## W2Nb (space group I4/mmm), neutral interstitial O atom, 27-atom cell
DFT-PBE results
electronic DOS in a window of about ±0.4 eV centered on the Fermi energy: 0.481 states/eV per atom

## AlCu2ScO4 (space group C2/m)
DFT-PBEsol results
Hill shear modulus: 58.70 GPa
Hill Young's modulus EH: 157.0 GPa
Poisson's ratio νH in the Hill approximation: 0.337
longitudinal sound velocity vl (polycrystalline): 7.026 km/s
transverse sound velocity vt of the polycrystalline aggregate: 3.481 km/s

## TiHfO4 (space group I41md)
GLLB-SC results
average electron effective mass: 1.73 m_e

## SnGe (space group P3m1), P-on-Ge substitution (site 1 of 3), 1 in 12
DFT-r2SCAN results
electronic DOS in a window of about ±0.4 eV centered on the Fermi energy: 0.172 states/eV per atom

## HfSnS3 (space group Pnma), (010) face, 3.7 Å film
DFT-HSE06 results
calculated lowest direct bandgap: 2.944 eV

## Mo2W2S5Se3, I-on-Se substitution (site 2 of 3) in a sheet, 11.1% I
DFT (LDA) results
remark: doubtful
conduction band minimum below the vacuum level: 4.0 eV

## In2TeSe (space group P3m1)
r2SCAN+D3(BJ) results
calculated lowest direct bandgap: 0.573 eV

## Nb4Ta2C3 (space group C2/m), (110) face, 5.9 Å film
DFT (LDA) results
work function: 3.9 eV

## Hf4C3N (space group Pm-3m), neutral N vacancy defect, 32-atom cell, from the pure elements
MACE-MPA-0 (machine-learned potential) results
E_f: 4.3 eV

## TlPd5As (space group P4/mmm), neutral antisite Tl on the Pd sublattice (12-fold site), 28-atom cell
DFT-r2SCAN results
electronic DOS in a window of about ±0.4 eV centered on the Fermi energy: 0.289 states/eV per atom

## WV2TiO10 (space group Pmn21)
DFT-PBEsol results
calculated band gap Eg: 1.3 eV

## Cd8TeSe7 (space group P3m1)
DFT-PBEsol results
formation enthalpy: -0.5 eV atom⁻¹

## 4H-Ag (space group P63/mmc), (10-10) face, 10.2 Å film
DFT-PBEsol results
work function: 4.5 eV
lab value: Ag (phase not stated): work function 4.3 eV (in vacuum)

## Pb2SnSe2Te (space group Immm), (100) face, 8.7 Å film
WC results
conduction band minimum below the vacuum level: 3.8 eV

## Ge2SiC (space group P3m1), (11-20) surface, 7.2 Å film
DFT-PBE results
conduction band minimum below the vacuum level: 4.5 eV

## GeIBr, sheet
DFT-PBE results
ionization potential: 5.9 eV

## Ba2LaAg3O7 (space group Pmmm)
revPBE results
electronic DOS in a window of about ±0.4 eV centered on the Fermi energy: 0.276 states/eV per atom

## Mo2W (space group Fmmm), (100) face, 7.8 Å film
DFT-r2SCAN results
surface energy γ: 3.8 J/m2

## MoGeSi (space group Pmn21)
DFT-PBE results
electronic DOS in a window of about ±0.4 eV centered on the Fermi energy: 0.129 states/eV per atom

## AgI (space group I-4m2), neutral I vacancy, under +3% of biaxial strain in the (001) plane, 32-atom cell, Ag-rich
PET-OMat-S (machine-learned potential) results
E_f: 1.4 eV

## 1T-PtS2 (space group P-3m1), sheet, 4 layers
DFT (LDA) results
ionization potential: 5.7 eV

## ZnMgAsCl (space group P3m1), 2D form, 1 layer
DFT-HSE06 results
remark: doubtful
ionization potential: 3.3 eV

## ZnCdGe2O6 (space group R3)
DFT-PBEsol results
formation enthalpy: -1.5 eV atom⁻¹

## NbTaO5 (space group P2/m), Zr-on-Nb substitution, 1 in 4
WC results
remark: doubtful: it includes the strain energy of another functional's geometry
substitution energy E_sub: 0.0 eV